Crystal & Symmetry & Case & Method & Result \\
\hline
HfSnSe4 & - & sheet, on the lattice of HfSnS4 & PBEsol & DOS near E$_{F}$ (about ±0.2 eV) 0.204 states/eV per atom \\
rhombohedral HgBa$_{2}$B$_{2}$O$_{6}$ & R$\bar{3}$m, No. 166 & - & MACE-MPA-0 (machine-learned potential) & E$_{form}$ -2.38 eV per atom \\